The band of the bend of OH bonded to two Hf (mixed with the Hf-O stretch of OH bonded to two Hf; the lower in wavenumber of 2 such; one mode per cell) at the reacting site before the step O-HfCl3* + H2O → O-HfCl2(OH)* + HCl (earlier: HfCl4 binds at O-H and loses Cl as HCl) on hydroxylated m-HfO2(-111) with 2.3 terminal and 2.3 bridging OH groups per nm² (cell area 1.3 nm²) was studied in GGA-PBEsol (remark: not checked against measurements), where its infrared intensity per cell for polarization perpendicular to the surface equals 29 km/mol. The band of the Si-O stretch of OH bonded to Si (mixed with the bend of OH bonded to Si; motion of the slab's own bonds; 6 modes per cell) at the reacting site after the step O-SiMe3* + [AlMe2(OiPr)]2 → O-Al2Me3(OiPr)2* + SiMe4 (earlier: SiMe3(NMe2) binds at O-H and loses NMe2 as HNMe2) on OH-terminated α-cristobalite SiO2(101) with 4.9 single Si-OH groups per nm² (cell area 1.6 nm²) was studied in r2SCAN+rVV10 (remark: not checked against measurements; the product may have lower forms), where its infrared intensity per cell for polarization perpendicular to the surface equals 360 km/mol.